DFT results

r²SCAN predicts that the Mo-P pair (Mo on Cu's site and P on Cu's site) in Cu [Fm-3m] (108-site supercell, 2.43 Å apart, on lattice sites 2.53 Å apart, sharing 4 host neighbours) has a V_rel(pair) − ΣV_rel(isolated defects) of -0.1 Å3, a greatest distance moved by a host atom of 0.12 Å, a Bader charge on Mo of 0.59 e, a minimum Mo-Cu distance of 2.58 Å, an off-centre shift of molybdenum relative to its lattice site of 0.13 Å and a Bader charge on P of -0.58 e.
r²SCAN gives the C-N interstitial pair in Al2 Cu1 [I4/mcm, #140] (theta-phase structure, 96 sites per supercell, 2.78 Å from each other, 2 bridging host atoms, aluminum coordination 4-fold at C and 4-fold at N) a V_rel(pair) − ΣV_rel(isolated defects) of 2.0 Å3, a greatest distance moved by a host atom of 0.21 Å, a minimum C-Al distance of 1.93 Å and a minimum N-Al distance of 1.83 Å.
r²SCAN gives the F-O pair (F off-centre on a vacant Al site and interstitial O) in Al [Fm-3m] (108-site supercell, 2.66 Å apart, sharing 1 host neighbour, F beside 3 Al, O beside 4 Al) a V_rel(pair) − ΣV_rel(isolated defects) of 1.4 Å3, a greatest distance moved by a host atom of 0.35 Å, a Bader charge on F of -1.03 e, a minimum F-Al distance of 1.88 Å, an off-centre shift of fluorine relative to its lattice site of 1.74 Å and a Bader charge on O of -1.85 e.
r²SCAN gives the interstitial C-C pair in Mo [Im3̄m, #229] (108-site supercell, pair separation 3.67 Å, 1 common host neighbor, each C coordinated by 6 Mo) a V_rel(pair) − ΣV_rel(isolated defects) of -0.2 Å3, a greatest distance moved by a host atom of 0.40 Å, a C QTAIM charge (lower of 2 unique values) of -1.50 e, a net Bader charge of carbon, the higher of its 2 different values of -1.49 e, a shorter of the 2 distinct C–Mo nearest-neighbour distances of 1.95 Å and a d_min(C–Mo), higher of 2 distinct values of 1.96 Å.